Computed values

SiHCH3(ads) → CH3(ads) + SiH(ads) on TiSi(210) (Si termination, cell axes b < c < a) / rev-vdW-DF2 (remark: this method missed its lab check) / activation barrier from the adsorbed reactant: 1.25 eV
Al-terminated Al3Ti(110): AlH3(N(CH3)3)* -> AlH2(N(CH3)3)* + H* / r²SCAN+rVV10//rev-vdW-DF2 (remark: the same calculation in rev-vdW-DF2 missed its lab check) / activation barrier from the adsorbed reactant: 0.06 eV / energy of the transition state relative to the gas-phase reactant: -1.62 eV
the reaction CH3CH2CH2CH2* → CH3CH2CH2CH* + H* on Si-terminated C54-TiSi2(111) / RPBE//rev-vdW-DF2 / activation barrier from the adsorbed reactant: 0.93 eV
Br loss from SiBrN(CH3)2* to give SiN(CH3)2* and Br* on the Si-terminated (10-11) facet of hexagonal-phase MoSi2 / optB88-vdW//rev-vdW-DF2 (remark: the same calculation in rev-vdW-DF2 missed its lab check) / activation barrier from the adsorbed reactant: 0.49 eV
detachment of CH2CHCH2 from surface-bound Mo(CH2CHCH2), with both CH2CHCH2 and Mo staying adsorbed, on Mo(321) / r²SCAN+rVV10//rev-vdW-DF2 (remark: the same calculation in rev-vdW-DF2 missed its lab check; the barrier may be too low, as DFT didn't follow the whole path) / activation barrier from the adsorbed reactant: 0.63 eV
*CH3O → *CH3 + *O over Ru(10-15) / rev-vdW-DF2 (remark: this method missed its lab check) / activation barrier from the adsorbed reactant: 1.40 eV
the reaction Rh(CH2CCH2)* → Rh* + CH2CCH2* on Si-terminated MnP-type RhSi(011) (axes b < a < c) / optB88-vdW//rev-vdW-DF2 (remark: the same calculation in rev-vdW-DF2 missed its lab check; a much lower path may exist) / activation barrier from the adsorbed reactant: 1.16 eV
surface reaction Si2Cl6(ad) → 2 SiCl3(ad) on the Si-terminated (011) face of IrSi (lattice constants b < a < c) / rev-vdW-DF2 (remark: this method missed its lab check; only an estimate, as no saddle converged) / activation barrier from the adsorbed reactant: 0.77 eV / energy of the transition state relative to the gas-phase reactant: 0.21 eV
*CHCHO → *C2H2 + *O over Rh(111) / optB88-vdW//rev-vdW-DF2 (remark: the same calculation in rev-vdW-DF2 missed its lab check) / activation barrier from the adsorbed reactant: 1.29 eV
*CH3CCH → *CH3CC + *H over Ni(111) / optB88-vdW//rev-vdW-DF2 (remark: the same calculation in rev-vdW-DF2 missed its lab check) / activation barrier from the adsorbed reactant: 1.08 eV / energy of the transition state relative to the gas-phase reactant: -1.47 eV
Ni(CH2CHCH2)* → Ni(CH2CHCH)* + H* on Al-precovered Al/Ni-terminated NiAl(110) (12.8 Al/nm²), 0.94 nm² cell / optB88-vdW//rev-vdW-DF2 (remark: the same calculation in rev-vdW-DF2 missed its lab check on clean surfaces' barriers; the barrier may be too high, as the path starts above the reactants' lowest state; the surface itself rearranges; the barrier may be too low, as DFT didn't follow the whole path) / activation barrier from the adsorbed reactant: 1.98 eV / reverse activation barrier from the separately adsorbed products: 1.25 eV
the reaction W(OH)F4* → WOF4* + H* on Si-terminated tetragonal WSi2(112) / RPBE//rev-vdW-DF2 / activation barrier from the adsorbed reactant: 1.35 eV
reaction TiCp2* → Ti(cyclo[CCHCHCHCH])(Cp)* + H* on N/Ti-terminated TiN(100) / r²SCAN+rVV10//rev-vdW-DF2 (remark: the same calculation in rev-vdW-DF2 missed its lab check) / activation barrier from the adsorbed reactant: 0.64 eV
reaction Ni(iPr-dad)* → Ni(CH3CH(CH2)NCHCHNCH(CH3)CH3)* + H* on Ni-terminated δ-Ni2Si(100) (axes b < a < c), iPr-dad: 1,4-diisopropyl-1,4-diazabutadiene / r²SCAN+rVV10//rev-vdW-DF2 (remark: the same calculation in rev-vdW-DF2 missed its lab check) / activation barrier from the adsorbed reactant: 1.15 eV
the reaction cyclo[CH(SiI)CHCHCHCH]* → (Cp)* + SiI* on Si-terminated CoSi2(111) / rev-vdW-DF2 (remark: this method missed its lab check) / activation barrier from the adsorbed reactant: 0.55 eV
the reaction Ru(C2H4)Cl3* → RuCl3* + C2H4* on Al-terminated RuAl(100) / rev-vdW-DF2 (remark: this method missed its lab check; the program warned about an electronic state) / activation barrier from the adsorbed reactant: 1.45 eV